Simulation summary

AlPS$_{4}$ [No. 16] was studied in r²SCAN+rVV10, where its CBM effective mass equals 2.30 mₑ. MgNiO$_{3}$ [No. 148] was studied in r²SCAN+U, where its CBM effective mass equals 5.80 mₑ. TiNbF$_{6}$ [No. 139] was studied in r²SCAN+U, where its CBM effective mass equals 5.00 mₑ. Within r²SCAN+rVV10, Cs$_{2}$NaAlP$_{2}$ [No. 72] is found to have a CBM effective mass of 0.61 mₑ. KLiRuCl$_{6}$ [No. 163] was studied in r²SCAN+rVV10, where its CBM effective mass equals 15.00 mₑ. In2PaI4Cl2 [C2/m] was studied in r²SCAN+rVV10, where its CBM effective mass equals 5.10 mₑ. La$_{2}$CdGeO$_{6}$ [No. 148] was studied in r2SCAN, where its CBM effective mass equals 0.55 mₑ. C$_{17}$H$_{17}$N$_{3}$O$_{3}$ [No. 2] was studied in r²SCAN+rVV10, where its CBM effective mass equals 4.00 mₑ.